First-principles data

Q: What does HSE06 on r²SCAN geometries give for an O atom (bonded to 1 In and 2 Ga; 3.48 Å from the defect) at an O vacancy (charge +2; the missing O was bonded to 3 In and 1 Zn; nearest metals Zn at 1.7 Å, In at 2.2 Å, In at 2.3 Å, Ga at 3.1 Å and Ga at 3.3 Å) in amorphous InGaZnO4 (remark: such values missed their lab check; a learned potential made the glass; includes a lasting rearrangement of the glass)?
A: The quadrupole coupling C_Q of ¹⁷O is 5.28 MHz.

Q: What does r²SCAN give for an O atom (bonded to 2 In and 1 Ga; 3.32 Å from the defect) at interstitial H (charge +1; as a hydroxyl; nearest metals In at 2.6 Å, Zn at 2.6 Å, In at 2.7 Å, In at 2.8 Å and Ga at 3.2 Å) in amorphous 4:1:1 indium-gallium-zinc oxide (remark: such values missed their lab check; a learned potential made the glass)?
A: The quadrupole coupling C_Q of ¹⁷O is 5.17 MHz and the field-gradient asymmetry η is 0.60.

Task: estimate the r²SCAN result for an O atom (bonded to 1 In and 3 Zn at 1.92 to 2.24 Å) in amorphous In-Zn-O with In:Zn = 1:3 (defect-free, quenched sample 3) (remark: such values missed their lab check; a learned potential made the glass).
Answer: quadrupole coupling C_Q of ¹⁷O 2.60 MHz and field-gradient asymmetry η 0.81

Q: What does LAK on r²SCAN geometries give for an O atom (bonded to 1 Ga and 3 Zn; to 1 In, 1 Ga and 2 Zn without the defect; 1.94 Å from the defect) at an O vacancy holding two H (charge +2; as one H on metal and a hydroxyl; the missing O was bonded to 1 In and 3 Zn; nearest metals Zn at 1.7 Å, Zn at 2.2 Å, Zn at 2.2 Å, In at 2.5 Å and Zn at 3.0 Å) in amorphous 2:1:3 indium-gallium-zinc oxide (remark: such values missed their lab check; a learned potential made the glass)?
A: The quadrupole coupling C_Q of ¹⁷O is 2.12 MHz.

Q: What does HSE06 on r²SCAN geometries give for an O atom (bonded to 1 Ga and 2 Zn; to 1 Ga and 3 Zn without the defect; 3.80 Å from the defect) at interstitial H (charge +1; as a hydroxyl; nearest metals Zn at 2.3 Å, Zn at 2.6 Å, Zn at 2.6 Å, In at 2.7 Å and In at 2.8 Å) in amorphous 1:1:2 indium-gallium-zinc oxide (remark: such values missed their lab check; a learned potential made the glass)?
A: The quadrupole coupling C_Q of ¹⁷O is -4.85 MHz.

Q: What does LAK on r²SCAN geometries give for an O atom (bonded to 2 In and 1 Ga; 3.70 Å from the defect) at interstitial H (charge +1; as a hydroxyl; nearest metals In at 2.6 Å, In at 2.7 Å, In at 2.8 Å, Ga at 2.9 Å and In at 3.5 Å) in amorphous In-Ga-O with In:Ga = 3:1 (remark: such values missed their lab check; a learned potential made the glass)?
A: The quadrupole coupling C_Q of ¹⁷O is 5.68 MHz.

Task: estimate the HSE06 on r²SCAN geometries result for an O atom (bonded to 3 Ga; 3.01 Å from the defect) at an O vacancy (charge +2; the missing O was bonded to 1 In and 2 Ga; nearest metals Ga at 2.3 Å, In at 2.3 Å, Ga at 2.8 Å, Ga at 3.2 Å and Ga at 3.2 Å) in amorphous 1:3:2 indium-gallium-zinc oxide (remark: such values missed their lab check; a learned potential made the glass).
Answer: quadrupole coupling C_Q of ¹⁷O 5.80 MHz

Task: estimate the LAK on r²SCAN geometries result for an O atom (bonded to 1 In and 2 Ga at 1.83 to 2.17 Å) in amorphous 2:2:1 indium-gallium-zinc oxide (defect-free, quenched sample 6) (remark: such values missed their lab check; a learned potential made the glass).
Answer: quadrupole coupling C_Q of ¹⁷O 4.43 MHz

Task: estimate the HSE06 on r²SCAN geometries result for an O atom (bonded to 2 In and 1 Ga; 2.40 Å from the defect) at interstitial H (charge +1; as a hydroxyl; nearest metals Zn at 2.5 Å, In at 2.7 Å, Ga at 2.8 Å, Ga at 3.0 Å and In at 3.1 Å) in amorphous 3:1:2 indium-gallium-zinc oxide (remark: such values missed their lab check; a learned potential made the glass; the structure isn't a minimum in HSE06).
Answer: quadrupole coupling C_Q of ¹⁷O 4.00 MHz

Task: estimate the r²SCAN with semicore states result for an O atom (bonded to 2 In and 1 Zn at 1.95 to 2.12 Å) in amorphous 4:2:3 indium-gallium-zinc oxide (defect-free, quenched sample 3) (remark: such values missed their lab check; a learned potential made the glass).
Answer: quadrupole coupling C_Q of ¹⁷O 6.05 MHz

Q: What does r²SCAN with semicore states give for an O atom (bonded to 2 In and 1 Zn at 1.95 to 2.10 Å) in amorphous 1:1:4 indium-gallium-zinc oxide (defect-free, quenched sample 2) (remark: such values missed their lab check; a learned potential made the glass)?
A: The quadrupole coupling C_Q of ¹⁷O is 4.01 MHz.

Q: What does HSE06 on r²SCAN geometries give for an O atom (bonded to 3 In and 1 Zn; 3.49 Å from the defect) at an O vacancy (charge +2; the missing O was bonded to 4 In and 1 Zn; nearest metals Zn at 2.2 Å, In at 2.5 Å, In at 2.6 Å, In at 2.7 Å and In at 2.8 Å) in amorphous In-Zn oxide (In:Zn = 5:1) (remark: such values missed their lab check; a learned potential made the glass)?
A: The quadrupole coupling C_Q of ¹⁷O is -3.33 MHz.